DFT results

detachment of the CH₂CHCHCHCHCH ring from Ru(cyclo[CH₂CHCHCHCHCH])(CO)₃* on Ru(10-11), with the ring and Ru(CO)₃ both remaining adsorbed
functional: harmonic transition-state theory on RPBE//rev-vdW-DF2
remark: the barrier may be too low, as DFT didn't follow the whole path
log10 of the forward rate coefficient in s⁻¹ at 200 °C: 13.0
log10 of the forward rate coefficient in s⁻¹ at 300 °C: 13.1
log10 of the forward rate coefficient in s⁻¹ at 400 °C: 13.1

MoO₂Cl₂* + AlH₂* → AlH₂Cl* + MoO₂Cl* on Mo(110)
functional: harmonic transition-state theory on r2SCAN+rVV10//rev-vdW-DF2
remark: the same calculation in rev-vdW-DF2 missed its lab check on barriers; close to its periodic image, so may depend on the cell's size; only an estimate, as no saddle converged
log10 of the forward rate constant in s⁻¹ at 200 °C, per site at unit coverages: 6.6
log10 of the forward rate constant in s⁻¹ at 300 °C, per site at unit coverages: 7.7
log10 of the forward rate constant in s⁻¹ at 400 °C, per site at unit coverages: 8.5
base-10 logarithm of the per-site reverse rate constant in s⁻¹ at 300 °C and unit coverages: 5.9

the reaction Ta(NH)Br2* → TaNBr2* + H* on N-terminated ε-TaN(10-11)
functional: harmonic transition-state theory on r2SCAN+rVV10//rev-vdW-DF2
remark: the same calculation in rev-vdW-DF2 missed its lab check on barriers
log10 of the forward rate coefficient in s⁻¹ at 200 °C: 2.9
log10 of the forward rate coefficient in s⁻¹ at 300 °C: 4.7
log10 of the forward rate coefficient in s⁻¹ at 400 °C: 5.9
base-10 logarithm of the per-site reverse rate constant in s⁻¹ at 300 °C and unit coverages: -2.4

reaction tmeda* → CH3N(CH3)CH2CHN(CH3)CH3* + H* on Al/Co-terminated CoAl(110), tmeda: tetramethylethylenediamine
functional: harmonic transition-state theory on optB88-vdW//rev-vdW-DF2
remark: the same calculation in rev-vdW-DF2 missed its lab check on barriers; the barrier may be too low, as DFT didn't follow the whole path
log10 of the forward rate coefficient in s⁻¹ at 200 °C: 6.9
log10 of the forward rate coefficient in s⁻¹ at 300 °C: 8.0
log10 of the forward rate coefficient in s⁻¹ at 400 °C: 8.8
base-10 logarithm of the per-site reverse rate constant in s⁻¹ at 300 °C and unit coverages: 3.4
log10 of the probability of reaction per surface impingement from the gas at 300 °C: 0.0

SiClF* → SiF* + Cl* on the Si-terminated CoSi₂(111) surface
functional: harmonic transition-state theory on rev-vdW-DF2
remark: this method missed its lab check on barriers
log10 of the forward rate coefficient in s⁻¹ at 200 °C: 4.3
log10 of the forward rate coefficient in s⁻¹ at 300 °C: 5.8
log10 of the forward rate coefficient in s⁻¹ at 400 °C: 6.8
base-10 logarithm of the per-site reverse rate constant in s⁻¹ at 300 °C and unit coverages: 6.9

decomposition of chemisorbed or physisorbed TiF₄ to surface-bound TiF₃ and F on N/Ti-terminated TiN(100)
functional: harmonic transition-state theory on rev-vdW-DF2
remark: this method missed its lab check on barriers
log10 of the forward rate coefficient in s⁻¹ at 200 °C: -7.6
log10 of the forward rate coefficient in s⁻¹ at 300 °C: -3.9
log10 of the forward rate coefficient in s⁻¹ at 400 °C: -1.3
base-10 logarithm of the per-site reverse rate constant in s⁻¹ at 300 °C and unit coverages: 5.8
log10 of the probability of reaction per surface impingement from the gas at 300 °C: 0.0

CH₂OH* → CH₂* + OH* on the Si-terminated C49-TiSi₂(021) surface (a < c < b)
functional: harmonic transition-state theory on RPBE//rev-vdW-DF2
remark: the surface itself rearranges
log10 of the forward rate coefficient in s⁻¹ at 200 °C: 3.2
log10 of the forward rate coefficient in s⁻¹ at 300 °C: 5.0
log10 of the forward rate coefficient in s⁻¹ at 400 °C: 6.2
base-10 logarithm of the per-site reverse rate constant in s⁻¹ at 300 °C and unit coverages: -6.0

RhCl(CO)(ads) → Rh(CO)(ads) + Cl(ads) on the Rh(111) surface
functional: harmonic transition-state theory on RPBE//rev-vdW-DF2
log10 of the forward rate coefficient in s⁻¹ at 200 °C: 7.7
log10 of the forward rate coefficient in s⁻¹ at 300 °C: 8.6
log10 of the forward rate coefficient in s⁻¹ at 400 °C: 9.2
base-10 logarithm of the per-site reverse rate constant in s⁻¹ at 300 °C and unit coverages: 11.8

reaction Ir(acac)(CO)2* → Ir(CH3C(O)CC(CH3)O)(CO)2* + H* on Ir(111), acac: acetylacetonate
functional: harmonic transition-state theory on RPBE//rev-vdW-DF2
log10 of the forward rate coefficient in s⁻¹ at 200 °C: -2.5
log10 of the forward rate coefficient in s⁻¹ at 300 °C: 0.1
log10 of the forward rate coefficient in s⁻¹ at 400 °C: 1.9
base-10 logarithm of the per-site reverse rate constant in s⁻¹ at 300 °C and unit coverages: 2.6
log10 of the probability of reaction per surface impingement from the gas at 300 °C: -10.3

the reaction CH3C(CH2)NCHCNC* → CH3C(CH2)NCHC* + CN* on Ni-terminated δ-Ni2Si(100) (axes b < a < c)
functional: harmonic transition-state theory on rev-vdW-DF2
remark: this method missed its lab check on barriers
log10 of the forward rate coefficient in s⁻¹ at 200 °C: 4.3
log10 of the forward rate coefficient in s⁻¹ at 300 °C: 5.9
log10 of the forward rate coefficient in s⁻¹ at 400 °C: 7.0

reaction Mo(N(CH3)2)4* → Mo(CH3NCH2)(N(CH3)2)3* + H* on Si-terminated tetragonal MoSi2(112) precovered with 15.7 Si per nm², in-plane cell area 1.65 nm²
functional: harmonic transition-state theory on r2SCAN+rVV10//rev-vdW-DF2
remark: the same calculation in rev-vdW-DF2 missed its lab check on clean surfaces' barriers; the surface itself rearranges; the layer rearranges into a lower form than its reference; an adsorbed state may be short-lived; the barrier may be too high, as the path starts above the reactants' lowest state; the search may have missed a lower arrangement of the layer; the layer is metastable; may be too fast, as any rise to the separated fragments isn't counted
log10 of the forward rate coefficient in s⁻¹ at 200 °C: -0.4
log10 of the forward rate coefficient in s⁻¹ at 300 °C: 1.9
log10 of the forward rate coefficient in s⁻¹ at 400 °C: 3.6

conversion of adsorbed NH₃ and adsorbed iodine into adsorbed NH₂ and adsorbed HI on Ni/Si-terminated NiSi(111)
functional: harmonic transition-state theory on r2SCAN+rVV10//rev-vdW-DF2
remark: the same calculation in rev-vdW-DF2 missed its lab check on barriers
log10 of the forward rate constant in s⁻¹ at 200 °C, per site at unit coverages: -2.2
log10 of the forward rate constant in s⁻¹ at 300 °C, per site at unit coverages: 0.7
log10 of the forward rate constant in s⁻¹ at 400 °C, per site at unit coverages: 2.7
base-10 logarithm of the per-site reverse rate constant in s⁻¹ at 300 °C and unit coverages: 12.0

surface step CH₃OH* + Cl* → CH₃O* + HCl* on the (111) face of nickel
functional: harmonic transition-state theory on RPBE//rev-vdW-DF2
log10 of the forward rate constant in s⁻¹ at 200 °C, per site at unit coverages: 0.4
log10 of the forward rate constant in s⁻¹ at 300 °C, per site at unit coverages: 2.7
log10 of the forward rate constant in s⁻¹ at 400 °C, per site at unit coverages: 4.2
base-10 logarithm of the per-site reverse rate constant in s⁻¹ at 300 °C and unit coverages: 10.3